- Ba3In4Ge2 (space group C2/m): optB88-vdW D(E) averaged from about 0.4 eV below to about 0.4 eV above EF 0.325 states/eV per atom
- ZrNb2Te6 (space group C2/m), sheet, 2 layers: optB86b-vdW vacuum work function 5.0 eV
- Ba2SrTaO6 (space group P21/c), F_{O} center (site 2 of 3), 1/24 substitution: HSEsol D(E) averaged from about 0.4 eV below to about 0.4 eV above EF 0.524 states/eV per atom
- Zr2V3Ir (space group P63/mmc), (10-10) surface, 8.9 Å film: HSE12s vacuum work function 3.5 eV
- Pd3Au4Bi (space group I4/mmm), Pt_{Pd} center (next to 8 Au and 4 Pd), 1/15 substitution: EV93 D(E) averaged from about 0.4 eV below to about 0.4 eV above EF 0.449 states/eV per atom
- HfZrS2Te2 (space group P2/m): rev-vdW-DF2 volume per atom 26 Å³ per atom
- GaAl2N3 (space group P4/nmm), neutral N interstitial, 48-atom cell, from the pure elements: r²SCAN ΔEf 4.7 eV
- In3Se(10-10) (space group R-3m), 6.8-Å-thick slab: LDA calculated band gap Eg 0.0 eV
- TiPt8 (space group I4/mmm), Ge_{Pt} center (next to 11 Pt and 1 Ti), 6.25% Ge doping: rev-vdW-DF2 D(E) averaged from about 0.4 eV below to about 0.4 eV above EF 0.707 states/eV per atom
- Mn6Fe5Ge (space group Cmmm): PET-OMat-S (machine-learned potential) bulk modulus B 165 GPa
- Cd7SnS2Se6 (space group P1): HSE06 calculated energy gap between occupied and unoccupied states 0.000 eV
- SrAu2ZnGa (space group I-4m2), Sr_{i}^{0} center, 25-atom cell, μi = μi(pure element): r²SCAN ΔEf 1.9 eV
- LaPtAuAl2(100) (space group P4/nmm), 8.7-Å-thick slab: GAM (remark: doubtful: it includes the strain energy of another functional's geometry) surface energy σ 1.2 J/m^2
- Ti2Cu3Al (space group Cmmm): AM05 magnetic moment 0.2 Bohr magnetons per atom
- PdNb2Te6 (space group C2/m), two-dimensional (2D) nanosheet, layer count 2: mTASK D(E) averaged from about 0.2 eV below to about 0.2 eV above EF 0.223 states/eV per atom
- YScCu2Ga2(11-20) (space group P-3m1), 4.2-Å-thick slab: HSE06 D(E) averaged from about 0.2 eV below to about 0.2 eV above EF 0.649 states/eV per atom